Calculated properties

formula & space group & system & method & remark & result & experimental value \\
\hline
Ba2CoNaN & P4/mmm & - & HSE06 hybrid DFT & - & density of states within about 0.4 eV of the Fermi level 0.408 states/eV per atom & - \\
ordered MgAl1.5Ga0.5Te4 & C2 & - & GGA-PBEsol & - & energy of formation -0.50 eV/atom & - \\
AsO2 (arsenic dioxide) & Pnma & free-standing 2D crystal, thickness 1 layer & HSE06+D3 & - & ionization energy 9.91 eV & - \\
GeI2 (germanium diiodide) & R-3m & free-standing 2D crystal, 2-layer-thick film & HISS & - & electron affinity 3.52 eV & - \\
SrCa5Zn6 & Cmmm & - & GGA-PBEsol & - & lowest optical phonon at the zone centre (negative if imaginary) 43.38 cm⁻¹ & - \\
Fe2CoPt2Ni & P4mm & - & mTASK & - & density of states within about 0.2 eV of the Fermi level 0.785 states/eV per atom; spin polarisation near the Fermi level -70.72 %; largest spin moment on one atom 3.432 μB & - \\
TiIr2 & Fd-3m & - & r2SCAN meta-GGA & - & density of states within about 0.4 eV of the Fermi level 1.184 states/eV per atom & - \\
ordered In0.5GaAl0.5S3 & C2/c & - & GGA-PBEsol & - & volume 20.1 Å³/atom & - \\
Ga2Al3As3Sb2 & I-4m2 & - & HSE06 hybrid DFT & - & calculated smallest direct gap 1.528 eV & - \\
Hf4Nb2Al3C3 & C2/c & neutral native Al interstitial (Al_{i}), 24-atom supercell, referenced to the pure elements & HSE06 hybrid DFT & doubtful: it includes the strain energy of another functional's geometry & defect formation energy 1.24 eV & - \\
InNbO4 & P2/c & Ag substituting for In, 25% Ag & vdW-DF & - & largest spin moment on one atom 0.696 μB & - \\
ordered Ga0.125Al0.875N & Amm2 & neutral vacant Al site (Va_{Al}) (site 3 of 5), 48 atoms per supercell & WC & doubtful & net spin moment of the cell 0.028 μB; largest spin moment on one atom 0.003 μB & - \\
InNH5OF4 & P-1 & neutral vacant H site (Va_{H}) (site 3 of 5), 24-atom supercell, referenced to the pure elements & r2SCAN meta-GGA & - & defect formation energy 2.86 eV & - \\
hcp tin & - & (11-20) surface, 10.1 Å slab & rVV10 & - & work function 4.14 eV & Sn (I41/amd): work function = 4.4 eV (clean surface in vacuum) \\
IrRh2In4 & R-3m & (10-11) surface, 11.5 Å film & HSE06 hybrid DFT & doubtful: it includes the strain energy of another functional's geometry & surface energy 1.37 J/m2 & - \\
Ti8C5 & R-3m & S atom occupying a C lattice site (S_{C}) (site 3 of 3), 1 in every 10 substituted & r2SCAN+D3(BJ) & doubtful: the average over energy may be far from the value at the Fermi level itself, and can even change the other way & density of states within about 0.4 eV of the Fermi level 0.473 states/eV per atom & - \\